Calculated properties

Formula, System, Method, Remark, Average reaction energy from zero to this coverage [eV], Average reaction energy from 6.1 per nm² to this coverage [eV]
"4H-SiC(000-1) surface with every top-layer C capped by one H, after 9.2 H per nm² are exchanged for I", "reaction H(surface) + HI(g) → I(surface) + H2(g), lateral cell area of 0.98 nm²", rev-vdW-DF2//r2SCAN+rVV10, "r2SCAN+rVV10 missed its lab check on metals; on the hexagonally stacked one of this polytype's two terraces; this coverage is unstable against its neighbours, or a lower structure was missed", 1.54, 3.28